compound, system, theory, remark, result
4H-SiC, "fluorine in an interstitial position neighboring substitutional titanium on the silicon site, most stable geometry for each charge state", DD-r²SCAN, not checked against measurements, "lowest principal value of the elastic dipole tensor for q = -1, EF = E_VBM (positive = expansive) 18.8 eV; P2 (principal elastic dipole components ordered P1 ≤ P2 ≤ P3, positive = expansive), q = -1, EF = E_VBM 19.9 eV; P_max(q = -1, EF = E_VBM), largest eigenvalue of the elastic dipole tensor (positive = expansion) 23.1 eV"
C-for-Si substitution in the near-interface region of the SiO2/4H-SiC(11-20) stack, Δz = 2.3 Å into 4H-SiC from interface 1, r2SCAN, one site in one model; shallow levels aren't counted, q (stable for all EF in the 4H-SiC gap) 0.00 e
clean Mo(110) surface, "C atom (bonded to 2 H and 2 C) of intact adsorbed (2,4-dimethylpentadienyl)(ethylcyclopentadienyl)ruthenium, coverage = 0.89/nm2", r²SCAN on r²SCAN+rVV10 geometries, "partly dissociated, with a bond stretched by over 18%", "ΔN_Bader of the adsorbate (core-hole state minus ground state, overestimates charge transfer) 0.63"
gas-phase ion-pair formation e⁻ + RhCp(N2) → Rh(N2)⁺ + Cp⁻ + e⁻, -, CCSD(T)//ωB97X-D3(BJ), not checked against measurements; some of this molecule's thresholds have a large triples correction; a ground state's spin is unsure, thermodynamic threshold (T = 0 K) 8.84 eV
α-cristobalite SiO2(101) slab with single (Q3) silanols at a coverage of 4.9 nm⁻², "C atom (bonded to H and 2 C; one of 3 alike) of intact adsorbed Sc(MeCp)3, coverage = 0.61/nm2", HSE06 ΔSCF on r²SCAN+rVV10 geometries, "its lab check passed, but had no case like this; partly dissociated, with a bond stretched by over 18%", "C 1s binding energy (referenced to the vacuum level of the adsorbate-free surface, calibrated to one measured line) 288.40 eV"
gaseous RhH(SiH3)2(CO)3, -, ωB97X-D3(BJ), -, μ 2.39 D
reaction Co(iPr-dad)2* → Co(CH3CH(CH3)NCHCNCH(CH3)CH3)(iPr-dad)* + H* on Si-terminated CoSi2(111) precovered with 5.4 Cl per nm², "1.49 nm² cell, iPr-dad: 1,4-diisopropyl-1,4-diazabutadiene", harmonic transition-state theory on optB88-vdW//rev-vdW-DF2, "the same calculation in rev-vdW-DF2 missed its lab check on clean surfaces' barriers; the barrier may be too high, as the path starts above the reactants' lowest state; any barrier to entering the layer is left out; may be too fast, as any rise to the separated fragments isn't counted", log10 of the unblocked reaction probability per gas-surface encounter at 300 °C (no blocking by the layer) 0.0
SiH2I2* → SiH2I* + I* step on a CoSi(100) slab with Co/Si termination and 0.6 iPr-dad per nm² already adsorbed, "1.56 nm² cell, iPr-dad: 1,4-diisopropyl-1,4-diazabutadiene", RPBE//rev-vdW-DF2, -, "reverse barrier height, Eb,rev, from products at infinite separation on the surface 0.76 eV; ETS − E(gas-phase reactant) -0.90 eV"